Q: What does SevenNet-l3i5 (machine-learned potential) give for RbCuSe [P63/mmc]?
A: The G_VRH is 18.48 GPa, the aggregate Young's modulus Y (VRH) is 47.02 GPa, the C11 is 85.72 GPa, the C12 is 36.02 GPa, the C13 is 11.92 GPa and the C33 is 44.60 GPa.

Task: estimate the BEEF-vdW result for MgBeO2 [I-42d, #122].
Answer: G_VRH 74.05 GPa, aggregate Young's modulus Y (VRH) 190.9 GPa, C11 240.6 GPa, C12 112.3 GPa and C13 129.0 GPa

Q: What does rVV10 give for Pt2TiS3Se3 [P3m1, #156] (keeping the HfPt2S3Se3 lattice)?
A: The G_VRH is 25.19 GPa, the aggregate Young's modulus Y (VRH) is 61.47 GPa, the C11 is 132.7 GPa, the C12 is 34.37 GPa, the C13 is 18.26 GPa and the C33 is 25.81 GPa.

Task: estimate the PET-OMat-S (machine-learned potential) result for Ba2Zn7In [P-4m2] (remark: doubtful: it relaxed to a cell whose proportions differ from the given one's by over 8%).
Answer: G_VRH 13.88 GPa, aggregate Young's modulus Y (VRH) 37.16 GPa, C11 55.44 GPa, C12 28.01 GPa, C13 33.09 GPa and C33 46.95 GPa

Q: What does PET-OMat-S (machine-learned potential) give for In2K3Br5 [I4/mmm, #139]?
A: The G_VRH is 7.00 GPa, the aggregate Young's modulus Y (VRH) is 18.17 GPa, the C11 is 23.92 GPa, the C12 is 15.05 GPa, the C13 is 6.02 GPa and the C33 is 33.31 GPa.

Q: What does PET-OMat-S (machine-learned potential) give for VLiC2O6 [R-3, #148]?
A: The G_VRH is 41.31 GPa, the aggregate Young's modulus Y (VRH) is 103.8 GPa, the C11 is 187.1 GPa, the C12 is 49.22 GPa, the C13 is 25.02 GPa and the C33 is 102.5 GPa.

Task: estimate the PET-OMAD-S (machine-learned potential) result for PbHgCu2S3Se [P1, #1] (P1 ordering, 50% unlike pairs).
Answer: G_VRH 16.14 GPa, aggregate Young's modulus Y (VRH) 44.49 GPa, highest Gamma-point phonon wavenumber of the calculated cell 296.0 1/cm, relative energy vs. Cm ordering 1.016 meV per atom, Poisson's ratio (Hill) 0.379 and longitudinal wave velocity of the polycrystalline aggregate 3.538 km s⁻¹

Q: What does MACE-MPA-0 (machine-learned potential) give for CoPd2Ti [P4/mmm, #123]?
A: The G_VRH is 93.96 GPa, the aggregate Young's modulus Y (VRH) is 241.2 GPa, the C11 is 270.5 GPa, the C12 is 152.2 GPa, the C13 is 134.2 GPa and the C33 is 287.7 GPa.

Task: estimate the PET-OMat-S (machine-learned potential) result for AgTlTe2 [I-42d] (on the lattice of AgInTe2).
Answer: G_VRH 11.15 GPa, aggregate Young's modulus Y (VRH) 30.51 GPa, C11 46.93 GPa, C12 34.57 GPa, C13 34.77 GPa and C33 46.14 GPa

Q: What does Stillinger-Weber (force field) give for HgZnSeTe [Cc]?
A: The G_VRH is 21.45 GPa, the aggregate Young's modulus Y (VRH) is 57.05 GPa, the Poisson's ratio (Hill) is 0.330, the longitudinal wave velocity of the polycrystalline aggregate is 3.476 km s⁻¹, the polycrystalline shear wave velocity is 1.751 km s⁻¹ and the θ_D from the mean sound velocity is 192.4 K.

Task: estimate the SevenNet-0 (machine-learned potential) result for Ag3AsO4 [C2/c].
Answer: G_VRH 10.99 GPa, aggregate Young's modulus Y (VRH) 30.90 GPa, Poisson's ratio (Hill) 0.406, longitudinal wave velocity of the polycrystalline aggregate 3.344 km s⁻¹, polycrystalline shear wave velocity 1.331 km s⁻¹ and θ_D from the mean sound velocity 180.1 K

Q: What does SevenNet-0 (machine-learned potential) give for Al3Ga4N3As4 [Imm2, #44]?
A: The G_VRH is 27.90 GPa, the aggregate Young's modulus Y (VRH) is 74.60 GPa, the Poisson's ratio (Hill) is 0.337, the empirical Vickers hardness estimate is 4.213 GPa, the longitudinal wave velocity of the polycrystalline aggregate is 4.897 km s⁻¹ and the polycrystalline shear wave velocity is 2.429 km s⁻¹.

Task: estimate the PET-OMat-S (machine-learned potential) result for CoNiCaC2 [I-4m2, #119].
Answer: G_VRH 55.44 GPa, aggregate Young's modulus Y (VRH) 143.6 GPa, C11 279.5 GPa, C12 72.87 GPa, C13 58.30 GPa and C33 155.8 GPa

Task: estimate the PBEsol result for V2ZrCo3 [P4/mmm].
Answer: G_VRH 50.03 GPa, aggregate Young's modulus Y (VRH) 138.4 GPa, C11 226.3 GPa, C12 193.3 GPa, C13 160.3 GPa and C33 301.9 GPa

Task: estimate the MACE-MPA-0 (machine-learned potential) result for Mo4W3 [I4/mmm, #139].
Answer: G_VRH 131.3 GPa, aggregate Young's modulus Y (VRH) 348.3 GPa, C11 551.5 GPa, C12 222.9 GPa, C13 225.1 GPa and C33 560.7 GPa

Q: What does PET-OMat-S (machine-learned potential) give for Ga4Au3PdY2 [P-4m2, #115] (keeping the Y2PdCu3Ga4 lattice)?
A: The G_VRH is 33.22 GPa, the aggregate Young's modulus Y (VRH) is 93.43 GPa, the C11 is 179.8 GPa, the C12 is 146.2 GPa, the C13 is 163.6 GPa and the C33 is 221.3 GPa.